| crystal | symmetry | theory | maximum local spin moment [μ_B] |
|---|---|---|---|
| MnLaNP | #129 | N12-SX | 1.774 |